{"compound": "hexagonal NbSi2", "space_group": "P6222, no. 180", "system": "vacancy-mediated migration of Zr, on Nb's site, paired with a vacancy of Nb", "method": "r2SCAN", "remark": "not checked against measurements; an upper bound; activation energies built on it missed their lab check", "migration energy along [001] [eV]": 4.88, "upper-bound activation energy for migration in three dimensions [eV]": 5.17, "peak energy of the highest impurity–vacancy exchange step, measured from the most strongly bound impurity–vacancy pair [eV]": 3.86}
{"compound": "orthorhombic NiSi", "space_group": "Pnma, no. 62", "system": "vacancy-mediated migration of Sc, on Ni's site, paired with a vacancy of Ni, axes b < a < c", "method": "RPBE on r2SCAN geometries", "remark": "not checked against measurements; an upper bound; activation energies built on it missed their lab check", "migration energy along [010] [eV]": 2.18, "upper-bound activation energy for migration in three dimensions [eV]": 2.80, "peak energy of the highest impurity–vacancy exchange step, measured from the most strongly bound impurity–vacancy pair [eV]": 0.64}